Calculated properties

an O vacancy near the interface of HfO2/SiO2 on Si0.5Ge0.5(001) strained to Si, 0.3 Å into the Si0.5Ge0.5 from interface 1, the upper (001) face of Si0.5Ge0.5 against SiO2, total charge 0, reaction: Si-Si + H2 → Si-H + H-Si by r²SCAN+rVV10 (remark: one path at one site in one model; not checked against measurements) => energy of the initial state with respect to the neutral site plus free H2 -0.35 eV, transition-state energy relative to the isolated neutral site and gas-phase H2 2.02 eV, final-state energy, E_FS, with the bare neutral site and H2 in the gas phase as the energy zero 0.54 eV
amorphous SiO2 with 4.1 OH/nm², methoxo(methyl)bis(methylcyclopentadienyl)hafnium adsorbed on a full inhibitor layer of trimethoxy(propyl)silane (bound by Si(nPr)(OMe)3 + H* → SiC5H13O2* + CH4O; 2.8 per nm²), less one molecule per cell,, supercell area of 1.45 nm² by optB88-vdW//r²SCAN+rVV10 (remark: not checked against measurements; one patch of a glass that a learned potential made; the slab has a lower form) => E_ads of the molecule (negative = bound) -1.20 eV